First-principles data

## cubic lithium molybdate (Fd-3m)
TASK results
calculated offset of the lowest direct gap above the band gap from the TASK meta-GGA: 0.07 eV

## tetragonal thorium nitride chloride (P4/nmm)
TASK results
calculated offset of the lowest direct gap above the band gap from the TASK meta-GGA: 0.38 eV

## monoclinic ScOF (P21/c)
TASK results
calculated offset of the lowest direct gap above the band gap from the TASK meta-GGA: 0.10 eV

## InCl (Cmcm)
TASK results
calculated offset of the lowest direct gap above the band gap from the TASK meta-GGA: 0.10 eV

## triclinic Rh2Al2ZnO7 (P-1)
TASK results
calculated offset of the lowest direct gap above the band gap from the TASK meta-GGA: 0.02 eV